Compound & Symmetry & System & Method & Remark & Result \\
\hline
aqueous cleavage of the Si-O bond of Si(OH)2(O⁻)-OSiH3 (a cluster model of SiO2 in an alkali) by H3PO4 & - & associative pathway, 3 additional explicit waters, etchant concentration 1 mol/L & ωB97M-V/C-PCM//B3LYP-D4 & this method missed its lab check & Gibbs energy of the reactant complex relative to the separated reactants (25 °C) -85.6 kJ/mol; Gibbs energy of the first transition state relative to the separated reactants (Si-O forms, 25 °C) -50.2 kJ/mol; Gibbs energy of the intermediate relative to the separated reactants (adduct, 25 °C) -52.6 kJ/mol; Gibbs energy of the second transition state relative to the separated reactants (Si-O breaks and H transfer, 25 °C) -17.1 kJ/mol; Gibbs energy of the product complex relative to the separated reactants (25 °C) -63.2 kJ/mol \\
transition state of the gas-phase ligand exchange Ni(CH2CHCH2)Cp + Si2H6 → NiHCp + CH2CHCH2SiH2SiH3 & - & via the spin-singlet route & ωB97X-D3(BJ) & - & Ni-C distance (breaking bond) 2.08 Å; Ni-C Mayer bond order (breaking bond) 0.41; Si-H distance (breaking bond) 2.30 Å; Si-H Mayer bond order (breaking bond) 0.12; Ni-H distance (forming bond) 1.45 Å; Ni-H Mayer bond order (forming bond) 0.78 \\
Rh & Fm-3m & free-standing 0.66 nm thick (111) film, 3 atomic layers, 300 K, current along [1-21] & PBEsol + non-self-consistent spin-orbit coupling on rescaled r2SCAN geometries & not checked against measurements & ballistic conductance per width (Fermi level shifted by -0.2 eV) 18.5 G₀/nm; ballistic conductance per width (Fermi level shifted by -0.1 eV) 18.3 G₀/nm; ballistic conductance per width (Fermi level shifted by +0.1 eV) 16.5 G₀/nm; ballistic conductance per width (Fermi level shifted by +0.2 eV) 16.4 G₀/nm \\
the aqueous reaction HCl + SiF2(SiH3)2 → SiF2Cl(SiH3) + SiH4 & - & undissociated molecules at 1 mol/L in pure water, no explicit solvent & LC-ωPBE-D3(BJ)/SMD//B3LYP-D4 & checked against only a few measurements & Gibbs energy of reaction at 25 °C -102.3 kJ/mol \\
GaInO4Zn & P2/m, No. 10 & native O interstitial next to a Hf-for-In substitution, Ga and Zn ordered in rows, charge +2, spin 1/2, on the In site with 6 O at a mean 2.19 Å, about Cs symmetry, nucleus: In with 6 O at 2.09 to 2.27 Å, 2.98 Å from the atom with the most spin, mean of 2 alike & r2SCAN on HSE06 geometries & the isotropic part lacks core polarization & isotropic ¹¹⁵In hyperfine coupling a -57.3 MHz; axial ¹¹⁵In hyperfine coupling b (A∥ = a + 2b) 6.48 MHz \\
MgO & Fm-3m & Ag on Mg's site, charge -1, no free-carrier scattering, 1e20 defects/cm³ & r2SCAN + T-matrix and Boltzmann transport & this method missed its lab check on dopants that give free carriers & lattice thermal conductivity at 300 K (with only the defect's mass change) 44.0 W/(m K) \\
cubic zinc-blende AlN with 41.7% of the cations substituted by In & - & zero stress, one Al28In20N48 special quasirandom structure (SQS) & DFT-r2SCAN & not checked against measurements & energy relative to the wurtzite phase 8.0 meV per formula unit \\
gaseous Ta(SH)3 & - & name: tris(sulfanyl)tantalum & ωB97M-V//ωB97X-D3(BJ) & not checked against measurements; a ground state's spin is unsure; the neutral has a lower form & vertical ionization energy 7.77 eV; adiabatic ionization energy 7.14 eV; vertical electron affinity 1.00 eV; adiabatic electron affinity (the anion is rearranged) 3.32 eV \\
oxygen atom at a regular site near the amorphous Al2O3/amorphous In3GaZn2O8 interface & - & 2.3 Å into the amorphous In3GaZn2O8 from interface 1, total charge +1, reaction: O-H → H on another O, sought towards the channel's middle & DFT-r2SCAN & one path at one site in one model; the reactants have a lower arrangement; only H's modes are counted, with one too many at the saddle; not checked against measurements & zero-point correction to the forward barrier (with hydrogen) -0.047 eV; zero-point correction to the forward barrier (with deuterium) -0.033 eV; zero-point correction to the reverse barrier (with hydrogen) -0.050 eV; zero-point correction to the reverse barrier (with deuterium) -0.036 eV; zero-point correction to the reaction energy (with hydrogen) 0.003 eV; zero-point correction to the reaction energy (with deuterium) 0.002 eV \\
Hf0.5Zr0.5O2 (Pca2₁) doped with Si at 9.38% of the cation sublattice & - & stress-free, one Zr15Hf14Si3O64 SQS, monodomain, 1 = long axis, 3 = polarization direction with fluorite as the nonpolar reference & r2SCAN+rVV10 & not checked against measurements; uncertain, as one strain is very soft & piezoelectric constant d31 -5.8 pm/V; piezoelectric constant d32 -3.0 pm/V; piezoelectric constant d15 -9.8 pm/V; piezoelectric constant d24 17.9 pm/V \\
reaction N2* → 2 N* on Al-terminated θ-CuAl2(001) & - & - & rev-vdW-DF2 & this method missed its lab check; the surface itself rearranges & activation barrier from the adsorbed reactant 0.69 eV \\
clean ruthenium (0001) surface & - & reaction Hf(MeCp)2Me(OMe) → C14H19HfO* + H* (by C-H scission; Hf(MeCp)2Me(OMe) = methoxo(methyl)bis(methylcyclopentadienyl)hafnium) at a full inhibitor layer of butanal (bound by butanal → C4H7O* + ½ H2; 3.8 per nm²), 10 Pa gas pressure, 1.57 nm² cell & transition-state theory on r2SCAN+rVV10 & not checked against measurements; the inhibitors move aside, over an unknown barrier; with estimated vibrations & Arrhenius activation energy of the reaction from the adsorbed state (250 °C) 1.39 eV; log10 of the prefactor of the reaction from the adsorbed state in s⁻¹ (250 °C) 10.5; log10 of the rate constant of the reaction from the adsorbed state in s⁻¹ (250 °C) -2.9; log10 of the reaction probability per collision (250 °C) -14.6 \\
amorphous Cu50Ta50 with one Ta atom replaced by W & - & averaged over sites & DFT-r2SCAN & not checked against measurements; a learned potential made the glass; only 2 sites gave a value & substitution energy (against bulk W and bulk Ta) 0.33 eV \\
La substituting for Hf in an orthorhombic Hf0.5Zr0.5O2 capacitor with TiN(111) electrodes and 5.6 additional O atoms per nm² & - & depth 7.7 Å in the orthorhombic Hf0.5Zr0.5O2 film, measured from the electrode's outer plane at interface 1, site with 7 O nearest neighbors, 6.3×10¹³ cm⁻² & DFT-r2SCAN & one site in one model; not checked against measurements & formation energy at the electrode's Fermi level (against double hcp La and hcp Hf) 0.40 eV \\
the gas-phase dissociation i-C4H10 → iPr + CH3 & - & parent molecule: isobutane & CCSD(T)//ωB97X-D3(BJ) & not checked against measurements & bond dissociation energy at 0 K 3.71 eV \\
bare W(110) substrate & - & ordered monolayer of the phosphonic acid C12H11O3P (R-PO(OH)2 → RPO3H* + ½ H2, R = biphenyl-4-yl), surface density 4.72 molecules per nm², 2 in each cell & BEEF-vdW on rev-vdW-DF2 geometries & not checked against measurements & reaction energy per molecule (from the uncoated surface and the gas, negative if favourable) -2.78 eV; work function of the uncoated surface 5.06 eV \\
reaction NbCp(CO)3* → NbCp(CO)2* + CO* on Si-terminated NbSi2(10-12) & - & - & r2SCAN+rVV10//rev-vdW-DF2 & this method puts whole depositions too far uphill; the surface itself rearranges & reaction energy (each species adsorbed separately) -0.75 eV \\
hydrogenated amorphous silicon carbonitride (SiCN:H) with 39% H (modelled as Si36N22C28H54) & - & reaction Si-CH3 + H2 → Si-H + CH4 of one molecule with one Si-CH3 bond, at one 1.87 Å bond picked as typical, with the attacked Si bonded to 2 N and 2 C, and the leaving C to 3 H and 1 Si at angles of 107°, 111° and 115° to the bond & rev-vdW-DF2 on r2SCAN+rVV10 geometries & the same calculation in r2SCAN+rVV10 missed its lab check on reaction energies; the glass is a bond-switching model & reaction energy (from the free gas and the empty glass, with the by-product removed to the gas, negative if favourable) -0.17 eV \\
Si4O5N2 (amorphous) & - & one Xe atom, min.-energy site, 1 cell, d(center–nearest atom) = 3.17 Å in pristine glass, min. contact d(Xe···O) = 3.25 Å & r2SCAN on r2SCAN+rVV10 geometries & not checked against measurements; a learned potential made the glass & solution energy (from the free gas, negative if bound) 0.20 eV \\
a-Al2O3 (7.2 OH/nm²) & - & reaction TiCl4 → TiCl3* + Cl*, 10 Pa gas pressure, 1.11 nm² cell & transition-state theory on HSE06-D3(BJ)//r2SCAN+rVV10 & r2SCAN+rVV10 missed its lab check on sticking probabilities; an unconfirmed saddle; one patch of a glass that a learned potential made; other bonds change too; the saddle may be that of another motion; the slab has a lower form; with estimated vibrations & log10 of the rate constant of the reaction from the adsorbed state in s⁻¹ (250 °C) 8.1 \\
Si(001)-(2×1):H surface (termination intact outside the sites involved) & - & band of the symmetric Si-H stretch of SiH2 bonded to Cl and Ge (one mode per cell) at the reacting site after the step SiH2Cl2(g) → SiH2Cl* + Cl* (at the two atoms of one dimer (bare Si and bare Ge)), A_cell = 2.4 nm² & DFT-PBEsol & the product may have lower forms & harmonic wavenumber 2129 cm-1 \\
the gas-phase ligand exchange Pt(acac)2 + Zn(C2H5)2 → Pt(C2H5)(acac) + Zn(C2H5)(acac) & - & acac: acetylacetonate & ωB97M-V//ωB97X-D3(BJ) & - & Eckart tunneling factor at the highest transition state (100 °C) 1; Eckart tunneling factor at the highest transition state (200 °C) 1; Eckart tunneling factor at the highest transition state (300 °C) 1; Eckart tunneling factor at the highest transition state (400 °C) 1 \\
gaseous FeS2 & - & name: iron disulfide & ωB97M-V//ωB97X-D3(BJ) & a ground state's spin is unsure; spin-contaminated & ground-state spin multiplicity 3 \\
gas-phase reaction Al(C2H5)3 → Al(C2H5)2(CH2) + CH3 & - & - & optB88-vdW//PBE0-D3(BJ) & not checked against measurements & reaction enthalpy at 298 K 330.4 kJ/mol \\